Simulation summary

| crystal | symmetry | theory | E_f [eV/atom] |
|---|---|---|---|
| trigonal Sr2Bi2Te5 | P-3m1 | r²SCAN | -1.02 |
| orthorhombic ZrNbB2 | Amm2 | r²SCAN | -0.78 |
| Ag3PbF6 | Cmmm | r²SCAN | -1.60 |
| trigonal Sn3SiO8 | P3_221 | r²SCAN | -1.84 |
| monoclinic Ba3Ge2As4 | P2_1/c | r²SCAN+rVV10 | -0.96 |
| Sr4Te3 | Pm-3m | rev-vdW-DF2 | -1.44 |
| tetragonal RbLiTe | P4/nmm | HSE06+D3 | -1.25 |
| orthorhombic PbAl4O7 | Pmn2_1 | r²SCAN | -2.91 |
| orthorhombic ZrPd2Cu | Pmmn | r²SCAN | -0.61 |
| orthorhombic CsPd2Sb | Pmmn | r²SCAN | -0.50 |
| orthorhombic BaAgIn4 | Cmcm | r²SCAN+rVV10 | -0.38 |
| tetragonal Nb2Pd | I4/mmm | r²SCAN | -0.01 |
| tetragonal CaTl2Bi | P4/mmm | r²SCAN+rVV10 | -0.45 |
| monoclinic TlAgHgSe3 | Cm | r²SCAN+rVV10 | -0.21 |
| rhombohedral P8Te3 | R-3m | r²SCAN+D4 | 0.22 |
| zeta-Ta4C3 | R-3m | r²SCAN | -0.71 |